Calculated properties

With hybrid DFT (HSE06), we obtain for the V<sub>La</sub>-F<sub>O</sub> complex in rhombohedral lanthanum aluminum oxide (space group R-3c, #167) (lowest formation energy configuration for each q) (remark: rough, as the host's stress is far from linear; not checked against measurements) a lowest principal value of the force dipole tensor at defect charge q = -2, Fermi level at the top of the valence band (positive when it dilates the crystal) of -7.1 eV, an elastic dipole tensor, middle principal component, q = -2, E<sub>F</sub> at VBM, positive if the defect expands the lattice of 0.8 eV and a highest principal component of the elastic dipole tensor, P<sub>max</sub> (charge state -2, Fermi level at the valence band maximum, positive for expansion of the host) of 5.3 eV.
Calculations on the V<sub>O</sub>-Zr<sub>Si</sub> complex in α-quartz silicon(IV) oxide (space group P3<sub>2</sub>21, #154) (total magnetization (μB): 1 for q = +1, 0 for q = 0) with HISS (remark: one charge is never the lowest (negative U); such values missed their lab check) yield an E<sub>em</sub>^vert (e⁻ capture, initial q = +1) of 3.92 eV, a vertical excitation energy from the defect level to the CBM, initial charge state 0 of 7.10 eV, a vertical emission energy for radiative capture of a hole by the defect in charge state 0 of 1.87 eV and a vertical photoionization energy for hole emission from charge state +1 of 5.05 eV.
Calculations on vacancy-assisted Ni migration in VN (vanadium(III) nitride) (space group P-6m2, #187) (at a N lattice site with a paired N vacancy, rich limits bounded by the pure elements or by spontaneously forming vacancies, no competing compounds included) with DFT (r2SCAN) (remark: this method missed its lab check; a lower path may be missing; diffusion in real samples may be far faster) yield a Q with thermal equilibrium vacancies (V-rich limit) of 3.63 eV and a Q with thermal equilibrium vacancies (N-rich limit) of 6.34 eV.
With DFT (r2SCAN), we obtain for an O atom (bonded to 2 In and 1 Ga at 1.89 to 2.30 Å) in amorphous In-Ga-Zn oxide (In:Ga:Zn = 2:1:3) (defect-free, quenched sample 3) (remark: such values missed their lab check; a learned potential made the glass) a nuclear quadrupole coupling constant C_Q of ¹⁷O of 4.99 MHz and an electric field gradient asymmetry parameter of 0.05.
Calculations on the reaction GeH3SiH3(g) → GeH3* + SiH3* (dissociative adsorption) at the two atoms of one dimer (bare Ge and bare Ge) on otherwise H-covered Ge(001)-2×1 (2.56 nm² cell) with rev-vdW-DF2//r2SCAN+rVV10 (remark: not checked against measurements) yield an energy of adsorption before reaction, with negative values for bound states of -0.49 eV and a reaction energy ΔE, separated reactants → product of -1.76 eV.
Calculations on the O<sub>i</sub>-S<sub>C</sub> complex in 4H-carborundum (space group P6<sub>3</sub>mc, #186) (4H polytype, charge +1, spin 1/2, on the quasi-cubic site of C, about C1 symmetry, nucleus: O with 3 Si at 1.67 to 1.78 Å, part of the defect, 2.1 Å from the atom with the most spin) with hybrid DFT (HSE06) (remark: this charge is never the stable one) yield an oxygen-17 hyperfine interaction tensor eigenvalue closest to zero of -68.6 MHz, a principal component of A(¹⁷O) with the second-largest magnitude of -69.0 MHz, a ¹⁷O principal hyperfine coupling constant (largest in magnitude) of -129 MHz and a core correction A<sub>1c</sub> to the ¹⁷O Fermi-contact hyperfine coupling of 15.1 MHz.
With harmonic transition-state theory on rev-vdW-DF2, we obtain for the SiH<sub>3</sub>–H bond-breaking step SiH<sub>4</sub>* → SiH<sub>3</sub>* + H* on Si-terminated NbSi<sub>2</sub>(10-12) with 7.8 CH<sub>3</sub> nm⁻² preadsorbed (1.53 nm² of surface per periodic cell) (remark: this method missed its lab check on clean surfaces' barriers; the surface itself rearranges; the layer rearranges into a higher form than its reference, and a lower one may exist; may include a further rebuilding of the surface; any barrier to entering the layer is left out) a base-10 logarithm of the reaction probability per incident gas molecule at 300 °C, if not blocked by the layer of -1.3.
Calculations on a self-adatom on Ru(10-15) precovered with 13.3 O atoms nm⁻² (1.35 nm² of surface per periodic cell) with rev-vdW-DF2 (remark: the layer rearranges into a higher form than its reference, and a lower one may exist; the search may have missed a lower arrangement of the layer) yield a shortest adsorbate-surface Ru-Ru bond length of 2.48 Å.